Computed values

A (110)-oriented surface of Rh-Ni-Cu-Zn compound RhNiCuZn in F-43m, #216 (t_film = 4.1 Å) was studied in PBEsol, where its density of states N(E) averaged over approximately EF ± 0.2 eV equals 1.363 states/eV per atom, its spin polarization ratio near the Fermi energy equals -49.03 % and its max. atomic spin moment ms equals 0.481 Bohr magnetons.

A (10-10)-oriented surface of HfTiInN (hafnium titanium indium nitride) in P-3m1, #164 (t_film = 8.2 Å) was studied in PBEsol, where its density of states N(E) averaged over approximately EF ± 0.2 eV equals 0.841 states/eV per atom.

A (100)-oriented surface of La-Ga-Al compound LaGa3Al in I4mm, #107 (t_film = 11.2 Å) was studied in PBEsol, where its density of states N(E) averaged over approximately EF ± 0.2 eV equals 0.357 states/eV per atom.

Within HSE12s, V5RhPt4 in P4/mmm is found to have a density of states N(E) averaged over approximately EF ± 0.2 eV of 0.572 states/eV per atom.

Within rVV10, a (100)-oriented surface of Ti-Ta-W-Mo compound Ti2TaW2Mo4 in C2/m, #12 (t_film = 12.7 Å) is found to have a density of states N(E) averaged over approximately EF ± 0.2 eV of 0.906 states/eV per atom.

Within PBEsol, the (010) surface of Rh4NiZn in C2/m (7.9 Å film) is found to have a density of states N(E) averaged over approximately EF ± 0.2 eV of 1.679 states/eV per atom.

Within PBEsol, a (110)-oriented surface of Ta-Mo compound Ta2Mo3 in P4/mmm, #123 (t_film = 4.5 Å) (remark: doubtful) is found to have a density of states N(E) averaged over approximately EF ± 0.2 eV of 1.411 states/eV per atom.

The (100) surface of YMnSiN in P4/nmm (7.2 Å film) was studied in LDA, where its density of states N(E) averaged over approximately EF ± 0.2 eV equals 0.520 states/eV per atom, its spin polarization ratio near the Fermi energy equals -12.34 % and its max. atomic spin moment ms equals 2.952 Bohr magnetons.

A (100)-oriented surface of Nb-W-Mo compound NbW2Mo4 in I4mm, #107 (t_film = 4.7 Å) was studied in r2SCAN, where its density of states N(E) averaged over approximately EF ± 0.2 eV equals 1.284 states/eV per atom.

A (110)-oriented surface of ordered PdGe0.5Si0.5 in P4mm, #99 (t_film = 14.5 Å) was studied in PBEsol, where its density of states N(E) averaged over approximately EF ± 0.2 eV equals 0.237 states/eV per atom.

A (001)-oriented surface of Ti5Se4 (titanium selenide) in I4/m, #87 (t_film = 6.9 Å) was studied in HSEsol, where its density of states N(E) averaged over approximately EF ± 0.2 eV equals 0.661 states/eV per atom.

The (001) surface of La3Y2Au3 in Immm (10.9 Å film) was studied in PBEsol, where its density of states N(E) averaged over approximately EF ± 0.2 eV equals 1.435 states/eV per atom.

Within HSE06, a (001)-oriented surface of Mg-In-Al compound Mg5In6Al in Immm, #71 (t_film = 6.8 Å) is found to have a density of states N(E) averaged over approximately EF ± 0.2 eV of 0.501 states/eV per atom.

A (100)-oriented surface of SrCuPtGe2 (strontium copper platinum germanide) in I-4m2, #119 (t_film = 12.9 Å) was studied in r2SCAN, where its density of states N(E) averaged over approximately EF ± 0.2 eV equals 0.425 states/eV per atom.

The (11-20) surface of IrNiSi4 in R-3m (3.9 Å film) was studied in rev-vdW-DF2, where its density of states N(E) averaged over approximately EF ± 0.2 eV equals 0.447 states/eV per atom.

the Rh-Cu-Al compound RhCu2Al3 in P4/mmm, #123 was studied in HSE06, where its density of states N(E) averaged over approximately EF ± 0.2 eV equals 0.309 states/eV per atom.